rhombohedral RbTaN2 [R-3m] by PBE -> crystallographic density D_x 8.26 g cm⁻³, E_hull (compound itself excluded from the hull) 225 meV atom⁻¹, cohesion energy 5.55 eV/atom
CaLu3N3 [Pm-3m], no spin by r²SCAN -> modulus of elasticity in shear 108 GPa, Young modulus 255 GPa
antifluorite Li2Te by derived from diffusion Monte Carlo on cohesion (with LDA's fixed nodes, against r²SCAN+rVV10) -> cohesive-energy reduction from diffusion quantum Monte Carlo -0.01 eV/atom
MnWO4 [C2] by r²SCAN+U -> calculated smallest direct gap 2.13 eV